LiTaB3 (R-3m) by DFT (r2SCAN) → shear modulus of elasticity 64 GPa, elastic modulus 154 GPa
ScTiRu4AlSi (P4/mmm) by DFT (r2SCAN) → degree of current spin polarization (negative when minority-spin dominated) 0.00 %, lowest intraband plasma frequency over all polarization directions 4.28 eV, largest principal plasma frequency 4.34 eV, ρλ 9.8 10⁻¹⁶ Ω m², product of bulk resistivity and mean free path along the most favourable axis 9.4 10⁻¹⁶ Ω m², highest ρλ among the transport axes 10.0 10⁻¹⁶ Ω m²
PtPb (P63/mmc), (11-20) surface plane by the study of adsorption in the RPA (on RPBE's orbitals and structures) → RPA energy of atop CO relative to its most stable non-atop site 0.38 eV, RPA energy of H at the top site relative to its most stable non-top site 0.59 eV
CaPt3O4 (Pm-3n) by DFT (r2SCAN) → E_f -1.24 eV atom⁻¹
Pb3VO4(PO4) (R3m) by hybrid DFT (HSE06) → theoretical smallest valence-to-conduction band separation at the same k-point 4.49 eV, theoretical electronic band gap E_g with SOC included 3.88 eV
Ba3Ca3IrGa2 (P-62m) by DFT (r2SCAN) → volume 33.2 Å^3/atom
Zn3WN4 (P-43m) by hybrid DFT (HSE06) → volume 12.2 Å^3/atom
CoBe (Pm-3m), NM calculation by DFT (r2SCAN) → calculated density 6.65 g/cm^3, E_coh 4.43 eV atom⁻¹, density of states at the Fermi energy 1.128 per eV per atom [expt.: CoBe (Pm-3m): density 6.307 g/cm³ (X-ray density)]
Ca3AuSi4 (P-6) by DFT (r2SCAN) → calculated density 3.94 g/cm^3, formation energy with respect to competing phases 176 meV/atom, E_coh 4.04 eV atom⁻¹, density of states at the Fermi energy 0.30 per eV per atom
Zr3Al (Pm-3m), (110) surface plane by DFT (r2SCAN) → surface energy per unit area 1.97 J/m2
TlNi15AlSi7O32 (Cm) by r2SCAN+U → shear modulus of elasticity 97 GPa, elastic modulus 253 GPa
SmRu2Si2 (P21/m) by DFT (r2SCAN) (remark: 4f moments left out) → net magnetic moment μ 0.00 μB/atom
spinel ZnAl2Se4, (111) surface plane by DFT (r2SCAN) → IP 5.53 eV
Li6LaYAs4 (P-3m1) by optB86b-vdW → E_f -1.05 eV atom⁻¹
TiMoN2 (Pmmn) by DFT (r2SCAN) → B_0 331 GPa
Hf3Ni6Si8 (P4/mmm), He interstitial defect (He_i) by DFT (r2SCAN) → He binding energy (one added atom) -2.66 eV, relaxation volume Ω_rel of an interstitial helium atom 6.3 Å³, change in total magnetic moment of the cell on adding one He atom 0.00 μ_B